r²SCAN+rVV10 gives MgBe2Se3 (Cc) an E$_{form}$ of -1.07 eV per atom.

r²SCAN+rVV10 predicts that Ca$_{4}$Al$_{6}$O$_{12}$S (I$\bar{4}$3m, No. 217) has an E$_{form}$ of -3.26 eV per atom.

r2SCAN meta-GGA predicts that AgMgInSe$_{3}$ (Cm, No. 8) has an E$_{form}$ of -0.83 eV per atom.

HSE06 hybrid DFT predicts that Ca$_{3}$SbCl$_{3}$ (Pm$\bar{3}$m, No. 221) has an E$_{form}$ of -2.02 eV per atom.

r²SCAN+rVV10 gives LaGaTe$_{2}$ (Pmc2$_{1}$, No. 26) an E$_{form}$ of -1.23 eV per atom.

r²SCAN+rVV10 gives HfGe (Pnma, No. 62) an E$_{form}$ of -0.72 eV per atom.

r2SCAN meta-GGA gives Sc$_{3}$FeC$_{4}$ (Immm, No. 71) an E$_{form}$ of -0.50 eV per atom.

r2SCAN meta-GGA predicts that RuTaO$_{4}$ (Cmmm, No. 65) has an E$_{form}$ of -2.14 eV per atom.

r2SCAN meta-GGA predicts that HfNb$_{3}$C$_{4}$ (R$\bar{3}$m, No. 166) has an E$_{form}$ of -0.76 eV per atom.

Experimentally, Mn (β, P4332) has a formation enthalpy of 2 kJ/mol (298 K). r2SCAN meta-GGA predicts that Mn (Im$\bar{3}$m, No. 229) has an E$_{form}$ of 0.00 eV per atom.

HSE06 hybrid DFT predicts that NaLa$_{5}$Mg$_{4}$W$_{4}$O$_{24}$ (Cm, No. 8) has an E$_{form}$ of -2.85 eV per atom.

r2SCAN meta-GGA gives Sc$_{2}$AlN (C2/c, No. 15) an E$_{form}$ of -1.24 eV per atom.

r2SCAN meta-GGA predicts that Y4TaN5 (I4) has an E$_{form}$ of -1.78 eV per atom.

r²SCAN+rVV10 predicts that KBiCu$_{2}$S$_{3}$ (P$\bar{1}$, No. 2) has an E$_{form}$ of -0.60 eV per atom.